DFT results

When the reaction O-H* + Fe(iPr-amd)2 → O-Fe(iPr-amd)* + HiPr-amd (first ligand exchange; iPr-amd = N,N'-diisopropylacetamidinato) on α-cristobalite SiO2(101) with 4.9 single silanols per nm² (1.63 nm² cell) is calculated with RPBE//r2SCAN+rVV10 (remark: r2SCAN+rVV10 missed its lab check on barriers), the activation barrier (from the adsorbed state) is 0.39 eV, the transition-state energy (relative to the separated reactants) is 1.08 eV, the reverse barrier (from the adsorbed products) is 0.78 eV and the overall barrier (largest rise from any state to a later one, desorption included) is 1.08 eV.